Formula; Symmetry; Theory; Result; experiment
NaCl-type SrS; -; PBE+D3; "highest phonon at Γ with LO-TO splitting 287 cm⁻¹; LO phonon at Γ 287 cm⁻¹"; zone-centre LO phonon = 282 cm⁻¹
Eu; Im-3m; DFT (r2SCAN); volume 42.6 Å³ per atom; -